DFT results

optB88-vdW//r2SCAN+rVV10 gives MoO2Cl2 adsorbed on a full inhibitor layer of bis(dimethylamino)dimethylsilane (bound by SiMe2(NMe2)2 + H* → SiC4H12N* + C2H7N; 1.7 per nm²) on amorphous HfO2 surface bearing 6.7 OH groups per nm² (1.19 nm² cell) (remark: not checked against measurements; includes a rearrangement of the surface; one patch of a glass that a learned potential made) a molecular adsorption energy (negative if bound) of -1.65 eV.

HSE06-D3(BJ)//r2SCAN+rVV10 gives MoO2Cl2 adsorbed on hydroxylated rutile SnO2(110), with 4.7 terminal OH and 4.7 bridging OH per nm² (1.29 nm² cell) (remark: not checked against measurements; sensitive to the slab's thickness) a molecular adsorption energy (negative if bound) of -1.14 eV.

r2SCAN+rVV10 predicts that TiBr4 adsorbed on a full inhibitor layer of (dimethylamino)trimethylsilane (bound by SiMe3(NMe2) + H* → SiC3H9* + C2H7N; 2.8 per nm²), less one molecule per cell, on amorphous SiO2 surface bearing 4.1 OH groups per nm² (1.45 nm² cell) (remark: not checked against measurements; one patch of a glass that a learned potential made; the slab has a lower form) has a molecular adsorption energy (negative if bound) of -0.50 eV.

optB88-vdW//r2SCAN+rVV10 gives tricarbonyl(trimethylenemethane)ruthenium adsorbed on a full inhibitor layer of (dimethylamino)trimethylsilane (bound by SiMe3(NMe2) + H* → SiC3H9* + C2H7N; 3.3 per nm²) on Si0.5Ge0.5(100) with OH on the Si end and H on the Ge end of each dimer, placed on alternate sides of the row (1.22 nm² cell) (remark: not checked against measurements; one random arrangement of the alloy) a molecular adsorption energy (negative if bound) of -0.62 eV.

r2SCAN+rVV10 predicts that Mo(CO)6 adsorbed on a full inhibitor layer of 1-octanethiol (bound by OctSH → C8H17S* + ½ H2; 5.6 per nm²), less one molecule per cell, on pristine (100) surface of TiN (1.78 nm² cell) (remark: not checked against measurements; its electronic state is in doubt; the reference layer relaxed to a lower form) has a molecular adsorption energy (negative if bound) of -0.44 eV.

r2SCAN+rVV10 predicts that MoCl5 adsorbed on a full inhibitor layer of bis(dimethylamino)dimethylsilane (bound by SiMe2(NMe2)2 + H* → SiC4H12N* + C2H7N; 2.0 per nm²), less one molecule per cell, on amorphous MoO3 with 4.1 OH per nm² (a model of molybdenum's native oxide) (1.46 nm² cell) (remark: not checked against measurements; it binds more strongly between the inhibitors; one patch of a glass that a learned potential made) has a molecular adsorption energy (negative if bound) of -1.45 eV.

r2SCAN+rVV10 predicts that MoO2Cl2 adsorbed on a full inhibitor layer of octylphosphonic acid (bound by OctPO3H2 + NH2* → PC8H18O3* + NH3; 4.3 per nm²), less one molecule per cell, on amorphous Si3N4 with 4.3 NH2 and 4.3 NH per nm² (1.16 nm² cell) (remark: not checked against measurements; one patch of a glass that a learned potential made; the reference layer relaxed to a lower form; the slab has a lower form) has a molecular adsorption energy (negative if bound) of -0.55 eV.

rev-vdW-DF2//r2SCAN+rVV10 predicts that tricarbonyl(trimethylenemethane)ruthenium adsorbed on a full inhibitor layer of 1,3-diisopropylimidazol-2-ylidene (bound by IiPr → C9H15N2* + ½ H2; 1.9 per nm²), less one molecule per cell, on bare Ru(0001) (1.57 nm² cell) (remark: not checked against measurements) has a molecular adsorption energy (negative if bound) of -3.35 eV.

optB88-vdW//r2SCAN+rVV10 predicts that H2 adsorbed on a full inhibitor layer of trimethoxy(phenyl)silane (bound by SiPh(OMe)3 → SiC9H13O3* + ½ H2; 1.3 per nm²) on W(110) (clean surface) (1.48 nm² cell) (remark: r2SCAN+rVV10 missed its lab check on layers' densities and losses; some of the layer's molecules broke further as it was packed) has a molecular adsorption energy (negative if bound) of -0.12 eV.

rev-vdW-DF2//r2SCAN+rVV10 gives bis(ethylcyclopentadienyl)ruthenium adsorbed on a full inhibitor layer of butylphosphonic acid (bound by BuPO3H2 → PC4H10O3* + ½ H2; 5.4 per nm²), less one molecule per cell, on bare Cu(111) (1.48 nm² cell) (remark: not checked against measurements; the reference layer relaxed to a lower form) a molecular adsorption energy (negative if bound) of -0.49 eV.

RPBE//r2SCAN+rVV10 predicts that H2O adsorbed on a full inhibitor layer of (dimethylamino)trimethylsilane (bound by SiMe3(NMe2) + H* → SiC3H9* + C2H7N; 2.5 per nm²) on model ruthenium native oxide, disordered RuO2 on Ru(0001), OH density 3.8 per nm² (1.57 nm² cell) (remark: r2SCAN+rVV10 missed its lab check on layers' densities and losses; its electronic state is in doubt; one patch of a glass that a learned potential made) has a molecular adsorption energy (negative if bound) of -0.19 eV.

RPBE//r2SCAN+rVV10 gives Mo(CO)6 adsorbed on pristine (100) surface of TiC (1.21 nm² cell) (remark: not checked against measurements) a molecular adsorption energy (negative if bound) of 0.90 eV.

optB88-vdW//r2SCAN+rVV10 gives GeCl4 adsorbed on Si(110):H with one Si–H bond per top-layer atom (1.25 nm² cell) (remark: not checked against measurements) a molecular adsorption energy (negative if bound) of -0.44 eV.

r2SCAN+rVV10 predicts that tricarbonyl(trimethylenemethane)ruthenium adsorbed on a full inhibitor layer of aniline (bound by aniline + OH* → C6H6N* + H2O; 4.3 per nm²), less one molecule per cell, on amorphous InGaZnO4 with 6.9 OH per nm² (1.16 nm² cell) (remark: not checked against measurements; one patch of a glass that a learned potential made; the slab has a lower form) has a molecular adsorption energy (negative if bound) of -0.69 eV.

r2SCAN+rVV10 gives dimethylbis(methylcyclopentadienyl)hafnium adsorbed on bare TiSi2 (C54) (001) (1.57 nm² cell) (remark: not checked against measurements; includes a rearrangement of the surface; the slab has a lower form) a molecular adsorption energy (negative if bound) of -1.75 eV.

r2SCAN+rVV10 predicts that MoCl5 adsorbed on a full inhibitor layer of butyltrihydroxysilane (bound by Si(nBu)(OH)3 + OH* → SiC4H11O3* + H2O; 3.6 per nm²) on amorphous Al2O3 surface bearing 7.2 OH groups per nm² (1.11 nm² cell) (remark: not checked against measurements; one patch of a glass that a learned potential made; the slab has a lower form) has a molecular adsorption energy (negative if bound) of -0.52 eV.